cubic Al in Fm-3m, #225 (tensile axis [111], superimposed isotropic tension held at 2 GPa, remaining stresses relaxed, with the hydrostatically expanded crystal as the stress and strain reference) was studied in r2SCAN meta-GGA (remark: past the first instability in r2SCAN), where its minimum eigenvalue of the acoustic tensor at 17.5% tensile strain equals 5.4 GPa.

Within B2GP-PLYP-D3(BJ)//ωB97X-D3(BJ), the Zn(NH2)⁺ + H + 2e⁻ channel in electron ionization of gaseous ZnH(NH2) (remark: not checked against measurements) is found to have an Eth (thermochemical, 0 K) of 11.34 eV.

trigonal MoNiP8 in P-31c, #163 (at the r2SCAN equilibrium geometry) was studied in HSE06 hybrid DFT (remark: its Fermi surface is small, so slight doping could change this greatly; this method found a gap on its coarse mesh, which may be false), where its average Fermi velocity equals 4.43 ×10⁵ m/s.

amorphous Ru35Al65 (melt-quenched) was studied in r2SCAN on PBEsol geometries (remark: one sample is partly crystalline; a learned potential made the glass), where its Fermi-level density of states equals 0.35 states/(eV atom).

Within LC-ωPBE-D3(BJ)/SMD//B3LYP-D4, the rupture by HF in an aqueous medium of the silicon-silicon bond in the Si(GeH3)(SiH3)(OH)-SiH3 cluster used to model SiGe (with 3 extra explicit water molecules and 1 M etchant, via an associative route) (remark: this method missed its lab check) is found to have an effective activation Gibbs energy at 25 °C (maximum rise above the lowest preceding minimum, reactants included) of 107.8 kJ mol⁻¹ and a common logarithm of the transition-state theory (TST) rate per bond per second in 1 molar etchant at 25 °C of -6.1.

Within DD-PBE0 on HSE06 geometries, an O–F defect pair (O_{i}–F_{i}) in Si (charge 0, spin 1/2, about Cs symmetry, nucleus: Si with 4 Si at 2.31 to 2.37 Å and 1 F at 2.49 Å, 2.33 Å from the atom with the most spin) (remark: this charge is never the stable one; the isotropic part lacks core polarization) is found to have an isotropic hyperfine interaction with the ²⁹Si nucleus of -49.7 MHz and a ²⁹Si anisotropic hyperfine parameter b (with A∥ = a + 2b) of -2.09 MHz.

Cu(CH3N(CH3)CH2CH(CH2)O)(dmap) adsorbed on Al-terminated θ-CuAl2(001) (dmap: 1-dimethylamino-2-propoxide) was studied in rev-vdW-DF2 (remark: a bond is so stretched that an adsorbate may be little more than its pieces), where its maximum C-O bond length within the adsorbate equals 1.43 Å, its Cu–N bond distance in the adsorbate equals 2.14 Å and its maximum C-N bond length within the adsorbate equals 1.50 Å.

Within r2SCAN meta-GGA, the (110) antiphase boundary in cubic ZnS in F-43m, #216 (after in-plane rigid-body translation from the ideal structure, 3% tensile strain normal to the plane, including work against the constant stress) (remark: not checked against measurements) is found to have a fault energy per unit area of 2483 mJ/m².